| Compound | Case | Theory | Remark | Result |
|---|---|---|---|---|
| Zn₂SnO₄ (P₄₁₂₂) with 25% of the Sn sites occupied by Sb (3.1×10²¹ cm⁻³) | periodically repeated neutral dopants, lattice constants fixed at the undoped r2SCAN values, no SOC | HSE06 on r2SCAN geometries | not checked against measurements | free electrons per dopant 1; calculated undoped host band gap 3.228 eV |
| anatase TiO2 (I41/amd) with Sb on 6.25% of the Ti sites (1.8×10²¹ cm⁻³) | periodic array of neutral dopants, at the undoped r2SCAN lattice, no spin-orbit coupling | LAK on r2SCAN geometries | not checked against measurements | free electrons per dopant 1 |
| ZnO (P63mc) with Ce on 2.08% of the Zn sites (8.8×10²⁰ cm⁻³) | periodic array of neutral dopants, at the undoped r2SCAN lattice, site symmetry m, no spin-orbit coupling | LAK on r2SCAN geometries | not checked against measurements; another form is close in energy, and other methods may prefer it; the relaxation didn't fully converge; one dopant per cell can't show mixed charge states | free electrons per dopant 1 |
| GaSb:Te (F-43m, [Te] = 1.1×10²¹ cm⁻³, 6.25% of the Sb sublattice) | neutral dopant repeated periodically, cell clamped at the dopant-free r2SCAN+rVV10 lattice, SO coupling ignored | LAK on r2SCAN geometries | not checked against measurements | free electrons per dopant 1 |
| InSb (F-43m) with Si on 3.12% of the In sites (4.5×10²⁰ cm⁻³) | periodic array of neutral dopants, at the undoped r2SCAN+rVV10 lattice, no spin-orbit coupling | TASK on r2SCAN geometries | not checked against measurements | free electrons per dopant 1 |
| BAs (F-43m) with Te on 6.25% of the As sites (2.3×10²¹ cm⁻³) | periodic array of neutral dopants, at the undoped r2SCAN lattice, no spin-orbit coupling | TASK on r2SCAN geometries | not checked against measurements | free electrons per dopant 1 |
| β-Ga2O3 (C2/m) with Ti on 1.67% of the Ga sites (6.3×10²⁰ cm⁻³) | periodic array of neutral dopants, site beside 6 O, at the undoped r2SCAN lattice, no spin-orbit coupling | r2SCAN | not checked against measurements; one dopant per cell can't show mixed charge states; dopant states pin the Fermi level, so the carrier count is an estimate | free electrons per dopant 0.19 |
| rutile-phase GeO₂ (space group P42/mnm) with 4.17% of the Ge atoms replaced by Sb (1.5×10²¹ cm⁻³) | periodically repeated neutral dopants, lattice constants fixed at the undoped r2SCAN values, no SOC | r2SCAN | not checked against measurements | free electrons per dopant 1 |
| BAs (F-43m) with Si on 1.56% of the B sites (5.7×10²⁰ cm⁻³) | periodic array of neutral dopants, at the undoped r2SCAN lattice, no spin-orbit coupling | HSE06 on r2SCAN geometries | not checked against measurements | free electrons per dopant 1; calculated undoped host band gap 1.821 eV |